VP2O7 in P21 by PBE -> net magnetic moment μ 0.1 Bohr magnetons per atom
MnGaGe in P4/nmm, (100) face, 9.9 Å film by LDA -> net magnetic moment μ 0.8 Bohr magnetons per atom